Simulation summary

Compound; Space group; System; Functional; Share of As s in the states at a free layer's Fermi level [%]; Share of As p in the states at a free layer's Fermi level [%]; Share of S s in the states at a free layer's Fermi level [%]; Share of S p in the states at a free layer's Fermi level [%]; Share of Sn s in the states at a free layer's Fermi level [%]; Share of Sn p in the states at a free layer's Fermi level [%]
SnAsS; P-3m1; orbitals: As S Sn; r2SCAN+rVV10; 0.00; 52; 0.00; 20; 11; 14